DFT results

We ran DFT (r2SCAN) on In5Se [C2/m] and found that its bulk modulus is 33 GPa.